First-principles data

formula, space group, case, functional, result
Lu2NS, P63/mmc, -, DFT-PBEsol, resistivity at 300 K 22.6 μΩ cm
ScAgCuZn, F-43m, -, DFT-PBEsol, formation energy -0.23 eV per atom
BaPbW2O8, I-4m2, -, DFT-PBEsol, shear modulus (Hill average) 13.37 GPa; Young's modulus (Hill average) 37.44 GPa; elastic constant C11 103.1 GPa; elastic constant C12 28.27 GPa; elastic constant C13 42.37 GPa
Fr₂Rb₆TeSe₃, "Fmm2, No. 42", -, DFT-PBEsol, bulk modulus 14 GPa
cesium sodium niobium selenide (Cs₂NaNbSe₄), "I4̄2m, No. 121", -, r2SCANh, calculated smallest direct gap 2.677 eV
silver aluminum selenide (AgAlSe₂), "P3m1, No. 156", -, DFT-HSE06, lowest optical phonon at the zone centre (negative if imaginary) 39.57 cm⁻¹
CuInAl₃GaO₈, "R3m, No. 160", "-1.5% biaxial strain in the (0001) plane, other dimensions held", DFT-HSE06, "calculated smallest direct gap 1.664 eV; energy relative to the unstrained cell 6.395 meV/atom; mean in-plane stress, positive in tension -6.962 GPa"
Zr₃V₃C₅N, "P4/mmm, No. 123", on the lattice of Ti3V3C5N, mTASK, calculated band gap 0.00 eV